Calculated properties

We ran GGA-PBEsol on orthorhombic Au3Sr2As [Fmmm] and found that its total magnetic moment per atom is 0.00 μB/atom.
When RbCaBrCl2 [P4mm] is calculated with r2SCAN+rVV10, the total magnetic moment per atom is 0.00 μB/atom.
When TiCo4Al3 [R-3m] is calculated with r²SCAN, the total magnetic moment per atom is 0.00 μB/atom.
We ran r²SCAN on defect chalcopyrite Al2CdTe4 and found that its total magnetic moment per atom is 0.00 μB/atom.
We ran r2SCAN+rVV10 on CuGeAsSe [Pca21] and found that its total magnetic moment per atom is 0.00 μB/atom.
We ran r2SCAN+rVV10 on orthorhombic Bi2Au2Ca3 [Cmmm] and found that its total magnetic moment per atom is 0.00 μB/atom.
When zircon VScO4 is calculated with HSE, the total magnetic moment per atom is 0.00 μB/atom.
When ScIn2Cl5 [Pnma] is calculated with r2SCAN+rVV10, the total magnetic moment per atom is 0.00 μB/atom.
When Ba3SrMo4O16 [P-4] is calculated with r2SCAN+U, the total magnetic moment per atom is 0.00 μB/atom.
When orthorhombic BaSe3 [Aea2] is calculated with r2SCAN+rVV10, the total magnetic moment per atom is 0.00 μB/atom.
When hexagonal InCd4Ca [P6/mmm] is calculated with r²SCAN, the total magnetic moment per atom is 0.00 μB/atom.
We ran r2SCAN+rVV10 on hexagonal Ca3AsP2 [P-62m] and found that its total magnetic moment per atom is 0.00 μB/atom.
We ran r2SCAN+U on orthorhombic BaMn2O9P2 [Pnma] and found that its total magnetic moment per atom is 0.00 μB/atom.
We ran HSE06+D3 on tetragonal SnGa4Sb2Se [I-42m] and found that its total magnetic moment per atom is 0.00 μB/atom.
We ran r²SCAN on orthorhombic TlNi2Sc2 [Cmmm] and found that its total magnetic moment per atom is 0.00 μB/atom.
When trigonal VAgTeO6 [P-31c] is calculated with r2SCAN+U, the total magnetic moment per atom is 0.00 μB/atom.